Within GGA-PBEsol, NbP (I4_1md) (-1% [110] uniaxial strain) is found to have a mean transverse strain of 0.271 %.